First-principles data

1. O interstitial in amorphous Ga-Zn-O (Ga:Zn = 2:1), at a site where it rests at charge 0 as a peroxide ion, with O bonded to Ga at 1.92 Å, Zn at 1.96 Å, and O bonded to Ga at 1.87 Å: HSE06 (relaxed in HSE06) (remark: a learned potential made the glass; not checked against measurements, and a related check on crystals missed; one site in one model) charge-state transition level (0/−2) referenced to the VBM 0.93 eV
2. an isolated pair of neutral Ar and V atoms, lowest electronic state found, the interaction energy over the bare nuclei's repulsion: scalar-relativistic r²SCAN (remark: not checked against measurements) φ(r = 0.5 Å) 0.0730, φ(r = 0.6 Å) 0.0521, φ(r = 0.7 Å) 0.0370
3. an isolated pair of neutral Be and Pd atoms, lowest electronic state found, the interaction energy over the bare nuclei's repulsion: scalar-relativistic r²SCAN (remark: not checked against measurements) φ(r = 0.125 Å) 0.400, φ(r = 0.15 Å) 0.348, φ(r = 0.2 Å) 0.273, φ(r = 0.25 Å) 0.220, φ(r = 0.3 Å) 0.176, φ(r = 0.35 Å) 0.140
4. amorphous In-Zn-O with In:Zn = 1:3, O atom (bonded to 2 In and 2 Zn; 3.36 Å from the defect) at an O vacancy (charge +2; the missing O was bonded to 2 In and 2 Zn; nearest metals In at 1.6 Å, Zn at 2.8 Å, In at 2.8 Å, Zn at 3.2 Å and Zn at 3.2 Å): r²SCAN (remark: not checked against measurements; a learned potential made the glass; includes a lasting rearrangement of the glass; without the cell's charged background, about 0.2 eV higher per unit of positive charge; with the core hole its sign may differ) initial-state O 1s core-level shift (CLS) from the mean O binding energy in the defect-free film 0.60 eV, initial-state ΔBE(O 1s) vs. the same atom without the defect 0.02 eV
5. single N atom inserted into amorphous Ti₄₂Si₈N₅₀, averaged over the simulated samples, no tunneling contribution: PBEsol + harmonic transition-state theory on rescaled r²SCAN geometries and vibrations (remark: not checked against measurements; the glass itself settled at a site, which makes this unsure; a most stable site has a host atom moved to another place, and a lower one may have been missed; exchange with the host's own atoms wasn't searched, and may be easier; for H in metallic glasses such barriers are mostly above the measured ones; a learned potential made the glass; may be off by several orders of magnitude) log10 of the diffusion coefficient in m²/s at 25 °C -58.9, log10 of the diffusion coefficient in m²/s at 100 °C -48.4, log10 of the diffusion coefficient in m²/s at 400 °C -29.7
6. removal of one iodine atom from an isolated GeBr₂I molecule to leave GeBr₂: PBE0-D3(BJ)//ωB97X-D3(BJ) (remark: not checked against measurements) BDE(0 K) 1.04 eV
7. In-Ga-Zn oxide (amorphous, 1:2:1 metal atomic ratio), O atom (bonded to 3 Ga and 1 Zn; 2.64 Å from the defect) at an O vacancy holding one H (charge +1; as H on metal; the missing O was bonded to 3 Ga; nearest metals Ga at 1.9 Å, Ga at 2.3 Å, Ga at 2.3 Å, Zn at 2.5 Å and Ga at 3.4 Å): HSE06 on r²SCAN geometries (remark: such values missed their lab check; a learned potential made the glass) oxygen-17 quadrupolar coupling C_Q 3.60 MHz
8. m-hafnium(IV) oxide, N at an interstitial site adjacent to H at an interstitial site, total spin moment of 1 μB in the +3 charge state and 0 μB in the +2 charge state, with a metastable structure in the +2 charge state: r²SCAN (remark: the pair isn't bound at some charges; such energies were too low in their lab check) vertical emission energy for radiative capture of an electron by the defect in charge state +3 1.61 eV
9. shorted FeCAP made of (001)-oriented Pca21 ZrO₂ and (111)-oriented, carbon-terminated TaC electrodes, film thickness 8 cation planes, misfit strain taken up by rock-salt TaC, sharp interfaces, no domain walls, P measured from cubic fluorite: PBEsol on r²SCAN+rVV10 geometries (remark: the same calculation in HSE06 missed its lab check; an electrode reconstructed) electron barrier Φe at the interface with negative bound polarization charge 1.73 eV, electron SBH at the interface on the head side of the polarization vector 1.76 eV, EF − EV at the interface that the polarisation points away from 2.16 eV, hole barrier Φh at the interface with positive bound polarization charge 2.14 eV
10. α-cristobalite SiO2(101) with 4.9 single silanols per nm², P atom (in F4P; bonded to 4 F, and to O of the surface) of reacted PF5 (split into F4HOP (with OH from the slab, with no bond to the surface) and F (on Si)), coverage 0.61 per nm²: PBEsol ΔSCF on r²SCAN+rVV10 geometries (remark: its lab check passed, but had no case like this; other products may be lower) EB(P 2p3/2) (adsorbate-free surface E_vac = 0, calibrated to one experimental line) 142.04 eV
11. chlorine incorporated in place of oxygen in an amorphous oxide of In, Ga and Zn in the atomic ratio 1:3:2, first shell of the O site before the defect is introduced: Ga at 1.82 Å, Zn at 1.99, 2.00 and 2.02 Å: r²SCAN (remark: a learned potential made the glass; not checked against measurements; one site in one model; includes a lasting rearrangement of the glass) charge-state transition level (+1/−1) under the CBM -0.40 eV
12. fluorinated β-Ga₂O₃(010) with 11.6×10¹⁴ F/cm², reaction Ga(tfac)* + F* + Htfac(g) → Ga(tfac)2* + HF(g) (tfac = trifluoroacetylacetonate) at a top Ga atom (originally bonded to 3 F and 2 O), lateral cell area of 1.37 nm²: ωB97M-V//r²SCAN+rVV10 (remark: not checked against measurements; a state may be metastable; the surface is metastable, as it has a lower form) energy change on ligand uptake 0.15 eV
13. thermal atomic layer deposition of PtSi on the silicon-terminated PtSi(011) surface (lattice parameters b < a < c) from Pt(CH₃)₂(CO)₂ followed by Si₂Cl₆ and then H₂, doses: 10 Pa for 2 s then 100 Pa for 10 s then 100 Pa for 10 s, with 5 s purges: a mean-field microkinetic model on RPBE//rev-vdW-DF2 (worse than guessing on published processes) (remark: this model missed its lab check; growth from the precursor alone may be false; the model has no sink for the precursor's carbon, so any that stays limits growth; saturation is unsure, as dense layers rebuild the surface; no growth of PtSi, with solid C favoured; that may be false, as this functional puts deposition too far uphill; not yet steady) net number of Pt atoms deposited per unit area per cycle at 300 °C 0.00 atoms/nm², net number of Si atoms deposited per unit area per cycle at 300 °C 0.00 atoms/nm²
14. N vacancy close to the GaN(11̄00)/SiO₂ interface, 3.3 Å into the GaN from interface 1, total charge +2, reaction: H in the N vacancy → the vacancy + H on a nearby anion: HSE06 + transition-state theory with a kT/h prefactor (remark: one path at one site in one model; not checked against measurements) common logarithm of the forward rate coefficient in s⁻¹, with zero-point correction, at 125 °C -12.3, common logarithm of the forward rate coefficient in s⁻¹, with zero-point correction, at 400 °C -1.8, decadic logarithm of the ZPVE-corrected rate constant of the reverse reaction in s⁻¹ at 125 °C 0.1, decadic logarithm of the ZPVE-corrected rate constant of the reverse reaction in s⁻¹ at 400 °C 5.6
15. porous organosilicate glass (SiCOH) with two methyl groups to three Si (modelled as Si27C18O45H54), one NH3 molecule, at one cell's lowest site, centred 2.77 Å from the nearest atom of the undisturbed glass, closest contact H to O 2.31 Å, at rest: r²SCAN+rVV10 (remark: the glass is a bond-switching model) harmonic vibrational frequency of the guest's 7th highest mode with the glass atoms frozen 310 cm⁻¹, harmonic vibrational frequency of the guest's 8th highest mode with the glass atoms frozen 250 cm⁻¹, harmonic vibrational frequency of the guest's 9th highest mode with the glass atoms frozen 110 cm⁻¹, harmonic vibrational frequency of the guest's 10th highest mode with the glass atoms frozen 90 cm⁻¹, harmonic vibrational frequency of the guest's 11th highest mode with the glass atoms frozen 70 cm⁻¹
16. zinc-blende SiGe (F-43m), Hg on Si's site, an ordered alloy, net spin 3 μB at charge +1 and 2 μB at charge 0: DD-r²SCAN (remark: the spin is unsure; such values missed their lab check) luminescence band width at 0 K for capture of an electron by the defect with charge +1 0.06 eV